DFT results

| Compound | Symmetry | System | Theory | Remark | Result |
|---|---|---|---|---|---|
| single gas-phase pair of neutral Tc and In atoms | - | state: lowest found, energy reference: free atoms | scalar-relativistic ωB97M-V | not checked against measurements | interaction energy ΔE_int at 1.4 Å 44.07 eV; interaction energy ΔE_int at 1.5 Å 29.53 eV; interaction energy ΔE_int at 1.6 Å 19.40 eV; interaction energy ΔE_int at 1.8 Å 7.681 eV; interaction energy ΔE_int at 2 Å 2.203 eV; interaction energy ΔE_int at 2.2 Å -0.075 eV |
| rutile SnO₂ | - | B interstitial defect, lowest-energy state along the hop path | r²SCAN | not checked against measurements | algebraically smallest eigenvalue of P_ij, the elastic dipole tensor, in the +3 charge state with E_F at the valence-band edge (positive if the crystal expands) 3.5 eV; second-largest principal value of the elastic dipole tensor P_ij at q = +3 with the Fermi level at the valence band edge (positive sign for expansion) 3.5 eV; maximum principal elastic dipole, charge +3, E_F − E_VBM = 0 (positive for expansion) 9.8 eV |
| amorphous oxide of Ga and Zn in the atomic ratio 1:2 | - | O atom (bonded to 2 Ga and 1 Zn; 2.68 Å from the defect) at an O vacancy holding one H (charge +1; as H on metal; the missing O was bonded to 1 Ga and 3 Zn; nearest metals Ga at 1.8 Å, Zn at 1.9 Å, Zn at 2.4 Å, Zn at 3.0 Å and Zn at 3.2 Å) | r²SCAN | not checked against measurements; a learned potential made the glass; without the cell's charged background, about 0.2 eV higher per unit of positive charge; with the core hole its sign may differ | initial-state O 1s core-level binding energy shift relative to the O average in the defect-free film -0.05 eV; initial-state O 1s core-level binding energy shift relative to the same atom in the defect-free structure -0.14 eV |
| wurtzite-structured Al₀.₆₇Sc₀.₃₃N(0001) thin film with rhenium (0001) top and bottom electrodes shorted together | - | 8 cation layers thick, ordered alloy with zigzag minority-cation chains, hcp Re strained to match the film, single domain, abrupt interfaces | LDA on r2SCAN+rVV10 geometries | the same calculation in HSE06 missed its lab check | n-type SBH (polarization away from the interface) 0.91 eV; φ_Bn at the interface where P points from the film into the electrode 1.01 eV; p-type SBH (polarization away from the interface) 1.88 eV; hole barrier height for polarization directed toward the interface 1.78 eV |
| gaseous TiFCl2 | - | name: dichlorofluorotitanium | CCSD(T)//ωB97X-D3(BJ) | not checked against measurements; a large triples correction | adiabatic ionization energy 9.06 eV |
| single Rh atom on freestanding 1T-HfSe₂ monolayer with one Se vacancy in the top Se layer | - | saddle-point geometry for through-sheet diffusion | r2SCAN+rVV10 | the spin state depends on the k-mesh | site-projected moment of Rh (Hirshfeld scheme) 0.20 μB; total spin magnetic moment 1 μB |
| electron-induced dipolar dissociation of gaseous (GaBr₃)2 to GaBr₃⁺ + GaBr₃⁻ | - | - | B2GP-PLYP-D3(BJ)//ωB97X-D3(BJ) | not checked against measurements | thermochemical onset at 0 K 9.42 eV |
| InGaZnO₄ (amorphous, low density, 5.24 g/cm³) | - | O atom (bonded to 1 In and 2 Ga; 2.90 Å from the defect) at an O vacancy holding two H (charge 0; as two H on metals; the missing O was bonded to 2 Ga and 2 Zn; nearest metals Ga at 1.8 Å, Zn at 2.1 Å, Ga at 2.7 Å, Zn at 2.7 Å and Zn at 3.6 Å) | r²SCAN | such values missed their lab check; a learned potential made the glass; includes a lasting rearrangement of the glass | nuclear quadrupole coupling constant C_Q of ¹⁷O 4.46 MHz; asymmetry parameter η of the electric field gradient tensor 0.20 |
| ZrO₂, tetragonal, S.G. P42/nmc, 6.25% of cation sites occupied by Ce | - | in-plane lattice fixed to the polar phase's (001) plane at +1% biaxial strain, most stable orientation of this phase, one Zr₃₀Ce₂O₆₄ special quasirandom structure | r2SCAN+rVV10 | - | average QTAIM atomic charge of Ce 2.42 e; average QTAIM atomic charge of Zr 2.69 e; average QTAIM atomic charge of O -1.34 e |
| a-SiCN:H with 21 at.% H (modeled as Si₄₆N₃₂C₂₆H₂₈) | - | one Xe atom, most favorable site in one cell, center to nearest glass atom 2.35 Å before insertion, shortest contact after insertion 2.54 Å for Xe–H | PBE0-D3(BJ) on r2SCAN+rVV10 geometries | not checked against measurements; the glass is a bond-switching model | E(host + dissolved gas) − E(host) − E(free gas) 0.07 eV |
| bcc V | - | J ∥ [11̄1] on (110), single crystal, Fuchs-Sondheimer-type diffuse surfaces with p = 0 | r2SCAN + a Boltzmann size-effect model | not checked against measurements; the mean free path is too short for Boltzmann transport to be reliable | resistivity of a 5 nm wide square wire at 295 K 35.4 micro-ohm cm; resistivity of a 10 nm wide square wire at 295 K 32.3 micro-ohm cm; resistivity of a 20 nm wide square wire at 295 K 30.9 micro-ohm cm |
| 4H-SiC | P63mc | interstitial C, 4H polytype, charge 0, spin 1, about Cs symmetry, nucleus: Si with 4 C at 1.78 to 1.88 Å, 1.78 Å from the atom with the most spin, mean of 2 alike | r2SCAN on HSE06 geometries | the isotropic part lacks core polarization | A_iso(²⁹Si) -43.7 MHz; b(²⁹Si) (A∥ = a + 2b) -3.74 MHz |
| amorphous SiO₂ film on amorphous InGaZnO₄ | - | added N atom (bonded to 1 Si at 1.69 Å, 1 Ga at 1.90 Å and 1 In at 2.09 Å; 0.9 Å into the amorphous InGaZnO4 from the interface) at an O vacancy with added N (charge -1; 0.9 Å into the amorphous InGaZnO4 from the interface) in a stack | HSE06 ΔSCF | atoms' shifts narrowly missed their lab check; one small model of the interface | N 1s core level to amorphous InGaZnO₄ VBM energy separation (calibrated to one measured peak) 393.00 eV |
| amorphous oxide of In and Ga in the atomic ratio 1:5 | - | O atom (neighbours Ga at 1.86 Å (which has 4 O), Ga at 1.90 Å (4 O), In at 2.10 Å (5 O); 2.21 Å from the defect) at an O vacancy holding one H (charge +1; as H on metal; the missing O was bonded to 3 Ga; nearest metals Ga at 1.9 Å, Ga at 2.1 Å, Ga at 2.3 Å, In at 3.0 Å and Ga at 3.4 Å) | LAK ΔSCF on r2SCAN geometries | not checked against measurements; a learned potential made the glass; without the cell's charged background, about 0.2 eV higher per unit of positive charge | O 1s BE shift vs. mean O BE of the defect-free film 0.64 eV |
| a-In–Ga–Zn–O with cation ratio In:Ga:Zn = 2:1:1 | - | O atom (bonded to 3 In and 1 Zn; 2.79 Å from the defect) at interstitial H (charge -1; as H on metal; nearest metals In at 1.8 Å, Zn at 1.9 Å, Zn at 1.9 Å, Zn at 2.3 Å and Ga at 3.2 Å) | r²SCAN | not checked against measurements; a learned potential made the glass; usually not the lowest form at this charge; without the cell's charged background, about 0.2 eV higher per unit of positive charge; with the core hole its sign may differ | initial-state O 1s core-level binding energy shift relative to the O average in the defect-free film -0.42 eV; initial-state O 1s core-level binding energy shift relative to the same atom in the defect-free structure -0.17 eV |
| Pt placed in a single Ti vacancy 1.3 Å below the γ-TiAl(110) surface with Al termination | - | planes indexed using the cell with four atoms | rev-vdW-DF2 | - | Pt z-coordinate relative to the top atoms of the clean slab (positive towards vacuum) -1.17 angstrom; displacement Δr of Pt from its nominal lattice site 0.15 angstrom; shortest Pt–Al distance 2.63 angstrom; shortest Pt–Ti distance 2.83 angstrom; q_Bader(Pt) -2.62 e; greatest distance moved by a host atom 0.14 angstrom |
| Pca2_1 Hf₀.₅Zr₀.₅O₂ (001) slab in vacuum (6 cation layers) | - | polar c axis, alternating Hf and Zr planes, 2 HF adsorbed on each surface per 26 Å² cell, surfaces labeled by the as-cut polarization | r2SCAN+rVV10 | not checked against measurements; the film left that phase as it relaxed, and what it became depends on the search; sensitive to the arrangement of H | vacuum level difference between the polar faces (positive minus negative) 0.00 eV |
| gas-phase reaction GeCl2(OH2) → GeCl2 + H2O | - | - | ωB97M-V//PBE0-D3(BJ) in PySCF | not checked against measurements | bond strength as the dissociation enthalpy at T = 298 K 55.1 kJ mol⁻¹ |
| solid Hf(NO3)4 | - | molecular crystal, space group P21/c, 4 formula units per primitive cell, hypothetical packing copied from the Ti analogue | rev-vdW-DF2 | this method missed its lab check on differences between like compounds; this functional's sublimation energies depend on the pseudopotentials | sublimation energy excluding zero-point and thermal contributions 83.0 kJ mol⁻¹; solid-to-gas enthalpy change at 298 K 77.6 kJ mol⁻¹; static sublimation energy without molecular relaxation 86.2 kJ mol⁻¹; intramolecular energy change on going from the crystal conformation to the relaxed gas-phase conformation -3.2 kJ mol⁻¹ |
| single Cu adatom on Nb(1 ML, pseudomorphic)/Ta(110) | - | - | RPBE | not checked against measurements; the added element's arrangement is assumed | ΔE_hop, easy direction 0.243 eV |
| O interstitial in amorphous In-Ga-O (In:Ga = 3:1) | - | at a site where it rests at charge 0 as a peroxide ion, with O bonded to In at 2.18 Å, In at 2.20 Å, In at 2.37 Å, and O bonded to Ga at 2.14 Å, In at 2.19 Å | DD-PBE0 | a learned potential made the glass; not checked against measurements, and a related check on crystals missed; one site in one model | transition level (0/2-) below E_c 0.81 eV; transition level (0/2-) above E_v 2.21 eV |
| gaseous MoO2Cl2(py)⁺ | - | doublet, rearranged, cation of: dichlorodioxo(pyridine)molybdenum | ωB97X-D3(BJ) | - | minimum stockholder (Hirshfeld) spin population at an individual O atom -0.03; highest O Hirshfeld spin population 0.04; minimum stockholder (Hirshfeld) spin population at an individual Cl atom 0.05; highest Cl Hirshfeld spin population 0.11 |
| thermal ALD of NiSi on Ni/Si-terminated NiSi(111) from NiCp(NO), then SiHCl3, then H2 | - | doses: 10 Pa for 2 s then 100 Pa for 10 s then 100 Pa for 10 s, with 5 s purges | a mean-field microkinetic model on optB88-vdW//rev-vdW-DF2 (worse than guessing on published processes) | this model missed its lab check; the model has no sink for the precursor's carbon, so any that stays limits growth; saturation is unsure, as dense layers rebuild the surface; self-limited growth, off the film's composition, with solid SiO2 favoured; not yet steady | net GPC (Ni, 400 °C) 1.2 atoms/nm²; net GPC (Si, 400 °C) 0.00 atoms/nm² |
| wurtzite BeO | P6₃mc, no. 186 | Si-for-Be substitution, dopant-favourable growth limit, (Δμ_Si, Δμ_Be) = (0, -1.37) eV with respect to the elements | r2SCAN with HSE06 band edges | not converged with the cell's size; an unsure finite-size correction; not checked against measurements | formation energy E_f of the defect with charge -4 for a Fermi level at the top of the valence band 39.32 eV |
| clean AlN (101̄0) facet | - | reaction SiH4(g) → SiH3* + H* (dissociative adsorption; SiH3 goes to the Al atom and H to the N atom) at two top atoms that surface each other across a trough (bare Al and bare N), cell cross-section 1.23 nm² parallel to the surface | r2SCAN+rVV10 | not checked against measurements | adsorption energy before reaction (negative if bound) -0.55 eV; E(product) − E(separated reactants) -1.58 eV |
| NH-terminated TiN(111) (a full NH monolayer on the sites of the next N layer) | - | reaction N-H* + Hf(NMe2)4 → N-Hf(NMe2)3* + HNMe2 (Hf(NMe2)4 = tetrakis(dimethylamido)hafnium), cell footprint 0.93 nm² | optB88-vdW//r2SCAN+rVV10 | not checked against measurements; includes a surface proton's move; the gaseous product is hardly bound there | reaction energy to the adsorbed products, relative to the separated reactants -0.35 eV |
| the gas-phase dissociative electron attachment e⁻ + AlH2(NEtMe2) → AlH2⁻ + NEtMe2 | - | - | r2SCAN-D4//ωB97X-D3(BJ) | not checked against measurements | thermochemical onset at 0 K 0.29 eV |
| gaseous trimethoxy(phenyl)silane (SiPh(OMe)3) | - | C atom (bonded to 3 H and O; one of 3 alike), one molecule in free space | HSE06 ΔSCF on r2SCAN+rVV10 geometries | - | C 1s photoelectron peak position on a vacuum-referenced binding-energy scale calibrated with one experimental line 292.15 eV; C 1s BE shift from C with 4 bonded H neighbors in CH₄ vapor 1.31 eV |
| gas-phase dissociative electron attachment e⁻ + IrCp(C2H4)(CO) → Ir(C2H4)(CO) + Cp⁻ | - | - | ωB97M-V//ωB97X-D3(BJ) | not checked against measurements | thermochemical onset at 0 K 2.30 eV |
| tetragonal GeO₂ | - | Y-for-Ge substitution, ground-state configuration in each charge state | r²SCAN | not checked against measurements | charge-state -1 relaxation volume, Fermi level pinned to the valence band edge 16.7 Å^3; V_rel (q = -1, E_F = CBM) 8.5 Å^3; slope of defect formation energy vs. (001) biaxial tensile strain, charge state -1, Fermi level at VBM -263 meV/%; slope of defect formation energy vs. tensile strain, uniaxial stress along [100], charge -1, Fermi level at the valence band edge -70 meV/% |
| gas-phase protonolysis TS for AlF₃ + HCl → AlClF₂ + HF | - | reaction path with spin multiplicity 1 | ωB97X-D3(BJ) | - | r(H–F) for the bond being formed 1.25 angstrom; MBO of the forming H–F bond 0.33 |
| tetragonal palladium tin silicide (Pd₅SnSi) | P4/mmm, no. 123 | DFT-r2SCAN optimised crystal structure | PBEsol | - | ρλ along the a axis at constant λ 34.1 ×10⁻¹⁶ Ω m²; product of bulk resistivity and electron mean free path for current along c, with constant mean free path 27.1 ×10⁻¹⁶ Ω m²; resistivity × mean free path (constant MFP, based on direction-averaged conductivity) 31.4 ×10⁻¹⁶ Ω m² |